Computed values

r²SCAN+rVV10 run on clean TiN(100), surface Ti atom (bonded to 5 N, and to Cl of the adsorbate; level with the adsorbate-free surface's top heavy atom; one of 5 alike) beside the adsorbed product of the step WCl5 → WCl4* + Cl*, coverage = 0.86/nm2 (remark: may be in another magnetic state; the product may have lower forms) finished: distance from Ti to its nearest bonded N neighbour = 2.05 Å, largest bonded Ti–N distance = 2.19 Å, titanium–chlorine bond distance to the adsorbate = 2.48 Å